First-principles data

| Crystal | Case | Theory | Remark | Result |
|---|---|---|---|---|
| corundum (aluminum(III) oxide) | complex of the O vacancy and La incorporated on the Al sublattice, net spin 1 μB at charge -1 and 0 μB at charge -2 | DD-r²SCAN | the spin is unsure; a lower electronic state was found; such barriers missed their lab check, and real ones can be far lower | classical barrier for electron capture at charge state -1 (configuration-coordinate diagram) 0.01 eV; Marcus barrier for electron capture in charge state -1 0.01 eV |
| Si(100)-(2×1) surface with all dimers doubly occupied by F (one per dimer atom) | one impact of a neutral 25 eV Ne atom, incident along the normal, on a line that passes 1.31 Å from Si 2.5 Å below the top and 0.63 Å from Si 3.9 Å below the top, slab at 0 K, depths below the host's highest atom, negative above it | r²SCAN molecular dynamics | one trajectory, not a mean | distance from the impinging particle to its closest neighbor after 532.7 fs of simulation time 2.41 angstrom |
| clean AlN(10-10) surface | ordered monolayer of the thiol C10H5F17S (R-SH → RS* + H*, R = 1H,1H,2H,2H-perfluorodecyl, H* on a surface anion), 2.16 molecules per nm², 1 per cell | rev-vdW-DF2 | this kind of calculation missed its lab check; such changes were mostly too negative | ΔΦ (vacuum level shift, no band bending) -0.63 eV |
| reaction of Ir(CH2CHCHCH2)* with O* forming Ir* and CH2CHCH(CH2)O* on Ir(100) | - | harmonic transition-state theory on r²SCAN+rVV10//rev-vdW-DF2 | the same calculation in rev-vdW-DF2 missed its lab check on barriers; the saddle is only one stage's, and another may be higher; DFT didn't follow the whole path | log10 of the forward rate constant in s⁻¹ at 200 °C, per site at unit coverages -6.9; log10 of the forward rate constant in s⁻¹ at 300 °C, per site at unit coverages -3.6; log10 of the forward rate constant in s⁻¹ at 400 °C, per site at unit coverages -1.2; log10 of the reverse reaction rate per site in s⁻¹ at unit coverages and 300 °C 2.6 |
| an extra Zr atom in hydrogenated amorphous silicon nitride (SiN:H) with 20% H | mean over cells' lowest sites | DD-PBE0 on r²SCAN geometries | not checked against measurements; the glass is a bond-switching model; the guest binds to a flaw of the glass in some cells | transition level (2+/0) above E_v 2.79 eV |
| one adsorbed Ti atom on a (110)-oriented W substrate compressed by 3% along both in-plane directions | - | transition-state theory on RPBE with r²SCAN+rVV10's prefactor | not checked against measurements | site-to-site jump frequency per path along the easiest direction at 25 °C 110000 s⁻¹; site-to-site jump frequency per path along the easiest direction at 100 °C 3.4e+06 s⁻¹; site-to-site jump frequency per path along the easiest direction at 250 °C 1.8e+08 s⁻¹; site-to-site jump frequency per path along the easiest direction at 400 °C 1.6e+09 s⁻¹ |
| cubic yttrium sesquioxide | Ti incorporated on the Y sublattice, on the Y site with 6 O neighbours at a mean 2.28 Å, net spin 1 μB at charge +2 and 0 μB at charge +1, in a metastable form at charge +1 | HISS | the host also self-traps holes; such values missed their lab check | vertical photoionisation energy for hole release from charge state +2 2.45 eV |
| non-crystalline Al2SiO5 | reaction Si-O + HCl → Si-Cl + H-O of one molecule with one Si-O bond, at one 1.63 Å bond picked as typical, with the attacked Si bonded to 4 O, and the leaving O to 2 Si at an angle of 137° to the bond | r²SCAN+rVV10 | this method missed its lab check on reaction energies; a learned potential made the glass; other bonds change too; the search is unsure in glasses with a metal; includes a lasting rearrangement of the glass | ΔG of reaction at 25 °C, 1 bar per gas 1.86 eV; ΔG of reaction at 400 °C, 1 bar per gas 2.43 eV; ΔG of reaction at 900 °C, 1 bar per gas 3.14 eV |